Calculated properties

SrCaSi (110) surface in F-43m, 7.8 Å film / PBEsol (remark: doubtful) / work function 3.1 eV
ZrAu2 (100) surface in I4/mmm, 7.1 Å film / LDA / work function 3.8 eV
Ta2NbWSi8 in P2/m, Hf on the Ta site (Hf(Ta)) (site 2 of 2), 1 in 8 / r2SCAN / substitution energy 0.5 eV
Cu2CdSnS4 (copper cadmium tin sulphide) in Fmm2 / TASK / hole mass (harmonic mean over directions) 0.417 m_e
CaIn2Ir4Sn4 in I-42m, (001) surface, 9.6 Å film / r2SCAN (remark: doubtful) / density of states within about 0.2 eV of the Fermi level 0.496 states/eV per atom
AgZnIn in P3m1, neutral Ag vacancy, 27-atom cell / PBEsol (remark: doubtful) / density of states within about 0.4 eV of the Fermi level 0.325 states/eV per atom
SnNi3S2Se2 in C2 / r2SCAN+SOC / density of states within about 0.4 eV of the Fermi level 0.760 states/eV per atom
Cs2NbSBr5 in I4mm / CAM-B3LYP / theoretical widest gap near the Fermi level 5.337 eV / theoretical gap between filled and empty levels 5.337 eV